First-principles data

r²SCAN+rVV10 predicts that C2H3KN8O2 in P-1 has an elastic stiffness C24 of -1.5 GPa, an elastic stiffness C25 of 1.1 GPa, an elastic stiffness C26 of -14.6 GPa, an elastic stiffness C34 of 5.9 GPa, an elastic stiffness C35 of 4.1 GPa and an elastic stiffness C36 of -1.7 GPa.

r2SCAN meta-GGA gives ZnCoZr$_{3}$ in C2/m, no. 12 a modulus of the zinc nuclear quadrupole coupling e²Qq/h of 5.40 MHz and a max. NQR freq. (Zn) of 1.55 MHz.

r2SCAN meta-GGA predicts that Ti3GeO8 in C222 has a bulk/shear modulus ratio of 2.92, a speed of longitudinal sound waves of 8.28 km/s, a transverse sound velocity of 4.01 km/s, an average acoustic velocity of 4.51 km/s, a Debye temperature (Θ$_{D}$) of 600 K and a minimum lattice thermal conductivity κ$_{min}$ of 1.8 W m⁻¹ K⁻¹.

r²SCAN shifted to the HSE06 gap predicts that Ga$_{2}$NaCsH$_{8}$ in R$\bar{3}$, no. 148 has a refractive index for 589 nm light polarised normal to the c axis of 1.65 and an index of refraction along c at a wavelength of 589 nm of 1.64.